First-principles data

We ran r2SCAN+U on Sr2LaCoMnO7 in Cm and found that its strontium phonon band centre is 145 cm⁻¹, its lanthanum phonon band centre is 131 cm⁻¹, its cobalt phonon band centre is 292 cm⁻¹, its manganese phonon band centre is 303 cm⁻¹ and its oxygen phonon band centre is 344 cm⁻¹.
When tetragonal Ba2YCu3O6 is calculated with r²SCAN, the first moment of the normalized phonon density of states is 264 cm⁻¹, the Debye temp. (from avg. phonon frequency) is 507 K, the largest phonon DOS gap is 0 cm⁻¹, the energy of zero-point lattice vibrations is 49.2 meV per atom and the gravimetric heat capacity at constant volume (298 K) is 0.391 J/g·K.
When cubic Ti4ON3 in Pm-3m is calculated with r²SCAN, the titanium phonon band centre is 224 cm⁻¹, the oxygen phonon band centre is 443 cm⁻¹ and the nitrogen phonon band centre is 517 cm⁻¹.
We ran r²SCAN on MnCoRhGa in F-43m and found that its manganese phonon band centre is 218 cm⁻¹, its cobalt phonon band centre is 188 cm⁻¹, its rhodium phonon band centre is 164 cm⁻¹ and its gallium phonon band centre is 180 cm⁻¹.
We ran r²SCAN on tetragonal YMnSi in P4/nmm and found that its yttrium phonon band centre is 143 cm⁻¹, its manganese phonon band centre is 184 cm⁻¹ and its silicon phonon band centre is 271 cm⁻¹.
When 6H-rubidium magnesium chloride is calculated with r2SCAN+rVV10, the rubidium phonon band centre is 61 cm⁻¹, the magnesium phonon band centre is 249 cm⁻¹ and the chlorine phonon band centre is 152 cm⁻¹.
We ran r²SCAN on LaNiIO6 in P312 and found that its lanthanum phonon band centre is 120 cm⁻¹, its nickel phonon band centre is 232 cm⁻¹, its iodine phonon band centre is 277 cm⁻¹ and its oxygen phonon band centre is 440 cm⁻¹.
We ran r2SCAN+rVV10 on monoclinic Ba2Cd2As3 in C2/m and found that its barium phonon band centre is 87 cm⁻¹, its cadmium phonon band centre is 95 cm⁻¹ and its arsenic phonon band centre is 138 cm⁻¹.
When orthorhombic CaPtIn in Pnma is calculated with r²SCAN, the calcium phonon band centre is 162 cm⁻¹, the platinum phonon band centre is 83 cm⁻¹ and the indium phonon band centre is 118 cm⁻¹.
When tetragonal Sr4SnSe5 in I4 is calculated with r2SCAN+rVV10, the strontium phonon band centre is 116 cm⁻¹, the tin phonon band centre is 80 cm⁻¹ and the selenium phonon band centre is 119 cm⁻¹.
When monoclinic CaFeF4 in C2/c is calculated with r2SCAN+U, the calcium phonon band centre is 231 cm⁻¹, the iron phonon band centre is 202 cm⁻¹ and the fluorine phonon band centre is 273 cm⁻¹.
When rhombohedral Bi2AlCrO6 in R3 is calculated with r2SCAN+U, the bismuth phonon band centre is 100 cm⁻¹, the aluminum phonon band centre is 392 cm⁻¹, the chromium phonon band centre is 321 cm⁻¹ and the oxygen phonon band centre is 416 cm⁻¹.
When rhombohedral CaMgTe2 in R-3m is calculated with r2SCAN+rVV10, the calcium phonon band centre is 161 cm⁻¹, the magnesium phonon band centre is 168 cm⁻¹ and the tellurium phonon band centre is 93 cm⁻¹.
We ran r2SCAN+U on orthorhombic BaMnF5 in P2_12_12_1 and found that its barium phonon band centre is 92 cm⁻¹, its manganese phonon band centre is 308 cm⁻¹ and its fluorine phonon band centre is 275 cm⁻¹.
When tetragonal SrAu2Si2 in I4/mmm is calculated with r²SCAN, the strontium phonon band centre is 124 cm⁻¹, the gold phonon band centre is 65 cm⁻¹ and the silicon phonon band centre is 255 cm⁻¹.
We ran r²SCAN on orthorhombic Cu2ZnSnSe2S2 in Fmm2 and found that its first moment of the normalized phonon density of states is 169 cm⁻¹, its Debye temp. (from avg. phonon frequency) is 323 K, its largest phonon DOS gap is 22 cm⁻¹, its energy of zero-point lattice vibrations is 31.4 meV per atom and its gravimetric heat capacity at constant volume (298 K) is 0.350 J/g·K.
When rhombohedral NiCrF6 in R-3 is calculated with r2SCAN+U, the nickel phonon band centre is 226 cm⁻¹, the chromium phonon band centre is 383 cm⁻¹ and the fluorine phonon band centre is 322 cm⁻¹.
When monoclinic CsTi2Cl7 in P2_1/m is calculated with r2SCAN+U+rVV10, the cesium phonon band centre is 52 cm⁻¹, the titanium phonon band centre is 233 cm⁻¹ and the chlorine phonon band centre is 176 cm⁻¹.
We ran r²SCAN on monoclinic K2Na3P3O10 in C2/c and found that its potassium phonon band centre is 130 cm⁻¹, its sodium phonon band centre is 179 cm⁻¹, its phosphorus phonon band centre is 634 cm⁻¹ and its oxygen phonon band centre is 497 cm⁻¹.
When elpasolite Rb2NaGaF6 is calculated with r²SCAN, the rubidium phonon band centre is 92 cm⁻¹, the sodium phonon band centre is 209 cm⁻¹, the gallium phonon band centre is 259 cm⁻¹ and the fluorine phonon band centre is 274 cm⁻¹.
We ran r²SCAN on Rh2O3(III)-type indium(III) oxide and found that its indium phonon band centre is 173 cm⁻¹ and its oxygen phonon band centre is 426 cm⁻¹.
When monoclinic Hf2ZrNi4As4 in Pm is calculated with r²SCAN, the first moment of the normalized phonon density of states is 172 cm⁻¹, the Debye temp. (from avg. phonon frequency) is 330 K, the largest phonon DOS gap is 7 cm⁻¹, the energy of zero-point lattice vibrations is 32.0 meV per atom and the gravimetric heat capacity at constant volume (298 K) is 0.262 J/g·K.
We ran r2SCAN+U on monoclinic BaCr(AsO4)2 in C2/m and found that its barium phonon band centre is 86 cm⁻¹, its chromium phonon band centre is 339 cm⁻¹, its arsenic phonon band centre is 322 cm⁻¹ and its oxygen phonon band centre is 457 cm⁻¹.
When tetragonal HfGeS in P4/nmm is calculated with r²SCAN, the hafnium phonon band centre is 124 cm⁻¹, the germanium phonon band centre is 194 cm⁻¹ and the sulfur phonon band centre is 269 cm⁻¹.